Calculated properties

Crystal; System; Method; Remark; Result
MoO2(CH3)Br* + H* -> MoO2Br* + CH4* on Mo (111); -; r²SCAN+rVV10//rev-vdW-DF2; this method puts whole depositions too far uphill; reaction energy relative to isolated adsorbed species, without coadsorbate interactions 0.12 eV
amorphous SiO2; reaction Si-O + CH3OH → Si-OCH3 + H-O of one molecule with one Si-O bond, at one 1.63 Å bond picked as typical, with the attacked Si bonded to 4 O, and the leaving O to 2 Si at an angle of 126° to the bond; r²SCAN+rVV10; "this method missed its lab check on reaction energies; a learned potential made the glass"; ΔrE relative to the infinitely separated molecule and glass, negative if exoergic 0.69 eV
H2O* + F* -> HF* + OH* on Rh (111); -; r²SCAN+rVV10//rev-vdW-DF2; "not checked against measurements; the slab's lower magnetic state isn't used"; reaction energy relative to isolated adsorbed species, without coadsorbate interactions 0.29 eV
hydrogen-passivated silicon (001) 2×1 surface having SB steps without rebonded edge atoms; reaction H* + H* → H2(g) (recombinative desorption) at two neighbouring atoms of a step's edge (Si-H and Si-H), 4.73 nm² slab cell; r²SCAN+rVV10; not checked against measurements; reaction energy including product desorption 2.28 eV
*AlCl2 → *AlCl + *Cl over Ru(0001); -; rev-vdW-DF2; this method puts whole depositions too far uphill; reaction energy relative to isolated adsorbed species, without coadsorbate interactions -0.47 eV
the reaction TaI5* + SiH3* → TaI4* + SiH3I* on Si-terminated TaSi2(10-12); -; r²SCAN+rVV10//rev-vdW-DF2; this method puts whole depositions too far uphill; reaction energy relative to isolated adsorbed species, without coadsorbate interactions 0.12 eV
the reaction HCHO* → CH2* + O* on Si-terminated CoSi2(111); -; r²SCAN+rVV10//rev-vdW-DF2; not checked against measurements; reaction energy relative to isolated adsorbed species, without coadsorbate interactions -0.50 eV
hydroxylated α-Al2O3(0001) surface (15.3 bridging OH nm⁻²); "reaction O-H* + O-SiH2(NHtBu)* → (O)2SiH2* + tBuNH2 (later ligand exchange; following O-H* + SiH2(NHtBu)2 → O-SiH2(NHtBu)* + tBuNH2; the grafted Si is bonded to one O of the surface), 1.37 nm² slab cell"; ωB97M-V//r²SCAN+rVV10; "not checked against measurements; the by-product is still bonded"; reaction energy ΔE before by-product desorption, products adsorbed 0.62 eV
CHNH* → HCN* + H* on Al/Rh-terminated RhAl(110); -; rev-vdW-DF2; not checked against measurements; reaction energy relative to isolated adsorbed species, without coadsorbate interactions 0.13 eV
TiF3* → TiF2* + F* on N/Ti-terminated TiN(100); -; optB88-vdW//rev-vdW-DF2; this method puts whole depositions too far uphill; reaction energy relative to isolated adsorbed species, without coadsorbate interactions 0.48 eV
AlBr2Cl* -> AlBrCl* + Br* on γ-TiAl(110) with Al termination; -; rev-vdW-DF2; this method puts whole depositions too far uphill; reaction energy relative to isolated adsorbed species, without coadsorbate interactions 0.07 eV
CH2CHC* + O* -> CHCHC* + OH* on Ir (211); -; optB88-vdW//rev-vdW-DF2; not checked against measurements; reaction energy relative to isolated adsorbed species, without coadsorbate interactions -0.29 eV
*CH3CH2C → *CH3CHC + *H over Pt(111); -; r²SCAN+rVV10//rev-vdW-DF2; not checked against measurements; reaction energy relative to isolated adsorbed species, without coadsorbate interactions 0.04 eV
SiHF3(a) → SiHF2(a) + F(a) on the Si-terminated (112) face of the tetragonal polymorph of WSi2; -; optB88-vdW//rev-vdW-DF2; not checked against measurements; reaction energy relative to isolated adsorbed species, without coadsorbate interactions -0.88 eV
the reaction AlHI* → AlH* + I* on Al-terminated θ-CuAl2(001); -; rev-vdW-DF2; this method puts whole depositions too far uphill; reaction energy relative to isolated adsorbed species, without coadsorbate interactions -0.05 eV
hydroxylated monoclinic ZrO2(-111) facet bearing 4.5 bridging OH groups per square nanometer; "reaction [C2H5O]* + HfCl4 → Cl* + [C2H5O]HfCl3* at a full inhibitor layer of ethanol (bound by EtOH + OH* → C2H5O* + H2O; 4.5 per nm²), lateral cell area: 1.33 nm²"; ωB97M-V//r²SCAN+rVV10; "not checked against measurements; other bonds change too; the separated products may be too high"; reaction energy to the fully separated products, referenced to the separated reactants -0.27 eV